DFT results

Within optPBE-vdW, Heusler HfRu₂Sn [Fm3̄m] is found to have a cell volume per atom of 16.8 A^3/atom.
Within PBEsol, WVSi₄ [P4/nmm] is found to have a cell volume per atom of 13.0 A^3/atom.
Within vdW-DF3-opt1, ZrNi2Al [P63/mmc] is found to have a cell volume per atom of 14.3 A^3/atom.
LiPbCl3 [Pm] was studied in PBEsol, where its cell volume per atom equals 28.5 A^3/atom.
WOBr₃ [C2/m] (+1% [100] uniaxial strain) was studied in rVV10, where its cell volume per atom equals 25.4 A^3/atom.
Within PBEsol, K₃Ta₂BiO₉ [P3̄m1] ((0001) in-plane biaxial strain of +2.25%) is found to have a cell volume per atom of 13.6 A^3/atom.
Cs₂NbOCl₅ [I4mm] was studied in PBEsol, where its cell volume per atom equals 29.3 A^3/atom.
Y₆InSnC₂ [Fm3̄m] was studied in LDA, where its cell volume per atom equals 22.1 A^3/atom.
Within LDA, Mg₂STe [P3m1] is found to have a cell volume per atom of 26.6 A^3/atom.
Within PET-OMat-S+D3(BJ) (machine-learned potential), H₃SBr [R3m] (-1.5% [11̄00] uniaxial strain) is found to have a cell volume per atom of 15.3 A^3/atom.
AlGaB₂Sb₃As [Pm] was studied in HSE06, where its cell volume per atom equals 21.8 A^3/atom.
Cu4SnSiS6 [Cm] was studied in HSE06, where its cell volume per atom equals 19.1 A^3/atom.
Within optB88-vdW, In₃Al₂PSb₄ [R3m] ((0001) in-plane biaxial strain of +2%) is found to have a cell volume per atom of 33.1 A^3/atom.
Sc2RuPt [P4/mmm] (+1% biaxial strain in the (100) plane) was studied in r2SCAN, where its cell volume per atom equals 17.2 A^3/atom.
RbNaAl₂Si₂ [P4mm] was studied in BEEF-vdW, where its cell volume per atom equals 25.6 A^3/atom.
Within PET-OMat-S (machine-learned potential), Ta₂ZnC [R3m] is found to have a cell volume per atom of 14.6 A^3/atom.